DFT results

| formula | space group | case | functional | remark | integrated p spin density inside the atomic PAW sphere [electrons] |
|---|---|---|---|---|---|
| α-quartz SiO2 | - | Al–Hf complex (Al_Si–Hf_Si), charge 0, spin 1/2, about C1 symmetry, nucleus: O with 1 Si at 1.62 Å and 1 Al at 1.73 Å, 2.38 Å from the atom with the most spin | HSE06 | HSE06, which gave the structure, may spread the hole too far | 0.236 |
| α-Al2O3 | R-3c | interstitial Rh, charge 0, spin 1/2, about C1 symmetry, nucleus: O with 3 Al at 1.82 to 1.93 Å and 1 Rh at 2.03 Å, 2.03 Å from the atom with the most spin | HSE06 | - | 0.039 |
| wurtzite GaN | P63mc | In on Ga's site next to Li on Ga's site, charge -1, spin 1/2, about Cs symmetry, nucleus: N with 2 Ga at 1.88 Å, 1 Li at 1.95 Å and 1 In at 2.08 Å, 3.24 Å from the atom with the most spin | HSE06 | - | 0.032 |
| wurtzite AlN | P63mc | Zr on Al's site next to interstitial H, charge +1, spin 1/2, about Cs symmetry, nucleus: N with 4 Al at 1.90 to 1.92 Å and 1 H at 2.04 Å, 2.04 Å from the atom with the most spin, mean of 2 alike | HSE06 | this charge is never the stable one | 0.058 |